DFT results

[DD-RSH-CAM] hexagonal MoTe₂, Ge atom occupying a Mo lattice site (Ge_{Mo}): r_min(Ge–Te), charge state q = -2 = 2.68 Å, off-centre displacement of the Ge atom at charge -2 = 0.87 Å